Simulation summary

According to DFT-PBEsol, Ba2ZrPbO6 (space group Fm-3m) has an electron effective mass of 0.37 m₀.

At the DFT (LDA) level, AlSc5GaN7 (space group Cm) shows an electron effective mass of 0.30 m₀.

According to RPBE, MgBa2TeO6 (space group Fm-3m) has an electron effective mass of 0.36 m₀.

At the rSCAN level, SbAlO3 (space group P4mm) (at 2 GPa) shows an electron effective mass of 0.34 m₀.

According to DFT-PBEsol, barium indium tantalate (Ba2InTaO6) (space group P4/mmm) (remark: doubtful) has an electron effective mass of 0.44 m₀.

According to mBJ, Mg4ZnCdO6 (space group Pm) (+1% biaxial (001) strain at constant perpendicular cell length) has an electron effective mass of 0.39 m₀.

According to optB88-vdW, BaTeF6 (space group Fdd2) (-2% strain applied along the [010] axis) has an electron effective mass of 3.32 m₀.

According to DFT-PBEsol, K2SrC2O6 (space group R-3m) (fixed K2CaC2O6 cell) (remark: doubtful) has an electron effective mass of 0.72 m₀.

At the optB88-vdW level, ScGa2BN4 (space group Pm) shows an electron effective mass of 0.27 m₀.

At the DFT (LDA) level, ordered AlP0.25As0.75 (space group Amm2) shows an electron effective mass of 0.30 m₀.

According to vdW-DF-C09, ordered Cd0.8Hg0.2Te (space group Cm) has an electron effective mass of 0.04 m₀.

At the DFT (LDA) level, Li2SrGeS4 (space group I-42m) (under biaxial strain of +1.6% in the (001) plane) shows an electron effective mass of 0.41 m₀.

At the DFT (LDA) level, aluminum nitride (AlN) shows an electron effective mass of 0.30 m₀.

At the DFT-PBEsol level, SnSi5C6 (space group P3m1) shows an electron effective mass of 0.41 m₀.

According to SCAN, BiFe2AlO6 (space group R3) (-2.4% biaxial (0001) strain at constant perpendicular cell length) has an electron effective mass of 1.72 m₀.

According to RPBE, CuGaSSe (space group Cc) (under biaxial strain of +2.4% in the (100) plane) (remark: doubtful: the gap is so narrow that the bands may be inverted) has an electron effective mass of 0.09 m₀.